According to r2SCAN, MnPtCu (Pmm2) (remark: the magnetic order is undecided) has a net spin moment of 0.00 Bohr magnetons per atom.

At the r2SCAN level, Y₉Fe₄Ni₂ (P1̄) shows an E_f of 0.01 eV/atom.

According to r2SCAN+rVV10, Ge3Se4 (Pm) has a net spin moment of 0.00 Bohr magnetons per atom.

At the r2SCAN+rVV10 level, GeSb₂Se₅ (C2/m) shows a calculated bandgap of 0.29 eV.

According to r2SCAN, Th₂Mn₃Al(101̄4) surface (R3̄m) has a γ_surf of 1.47 J m-2.

According to PBEsol, the (02-21) surface of V6CSb2Te2 (R-3m) has a γ_surf of 1.16 J m-2.

At the r2SCAN+rVV10 level, Ga(CO₃)F (Pnma) shows a calculated direct gap E_g^dir of 5.29 eV.

According to r2SCAN+rVV10, cubic SnP has a net spin moment of 0.00 Bohr magnetons per atom.

At the r2SCAN level, PaNiAg₄ (Cmcm) shows a mean atomic volume of 17.6 Å³ per atom.

At the r2SCAN+U level, KFe2OF5 (P4/mmm) shows a density ρ of 3.58 g/cm3 and an energy above the lowest-energy combination of other phases of 61 meV per atom.

At the r2SCAN level, K8Os3Nb5O24 (I4/mmm) shows a magnetization allowing for noncollinear spins of 0.02 T and a net magnetic moment per magnetic atom with unconstrained spin directions of 0.34 Bohr magnetons.

At the r2SCAN level, MoMn(100) surface (Fd3̄m) shows a γ_surf of 2.41 J m-2.

According to r2SCAN, Ti₂N₂S (P3̄m1) has a rigidity modulus of 87 GPa and a Young's modulus (Y) of 225 GPa.

When Sb2O4 (phase not stated) is measured, the formation enthalpy is -908 kJ/mol (298 K). According to r2SCAN, SbO₂ (Cm) (ISPIN = 1) has an E_f of -1.35 eV/atom.

At the r2SCAN+rVV10 level, RhAs (Pnma) shows a net spin moment of 0.00 Bohr magnetons per atom.

At the r2SCAN level, MgHf₃Mo (P3) shows a density ρ of 10.38 g/cm3, an energy above the lowest-energy combination of other phases of 28 meV per atom, a crystal binding energy relative to isolated atoms of 5.31 eV/atom and a total DOS at the Fermi energy of 0.56 per eV per atom.

According to r2SCAN+U, Fe₁₁O₁₆ (Cc) (remark: not an altermagnet) has a current spin polarization P (maximized over direction) of 0.00 %, a max. AM spin splitting of 0.00 eV and an average altermagnetic spin splitting of 0.000 eV.

At the r2SCAN+rVV10 level, HgSe(100) surface (P4₂/mnm) shows a γ_surf of 0.14 J m-2.

At the r2SCAN+U+rVV10 level, FeBr₃ (R3̄c) shows a mean atomic volume of 25.4 Å³ per atom.

According to r2SCAN, Sr₃Y₂P₄ (C2/m) has a density ρ of 3.75 g/cm3, an energy above the lowest-energy combination of other phases of 52 meV per atom, a crystal binding energy relative to isolated atoms of 4.50 eV/atom and a total DOS at the Fermi energy of 0.04 per eV per atom.

At the r2SCAN+U level, Ni₃Sb₂O₈ (Cm) shows a rigidity modulus of 41 GPa and a Young's modulus (Y) of 98 GPa.

According to r2SCAN, GeV₄O₈ (F4̄3m) has a mean atomic volume of 10.7 Å³ per atom.

According to r2SCAN, Rb₂GeF₆ (Cc) has an energy above the lowest-energy combination of other phases of 177 meV per atom.

At the r2SCAN level, Y₂MnNi₂Ge₅ (Ibam) shows an E_f of -0.59 eV/atom.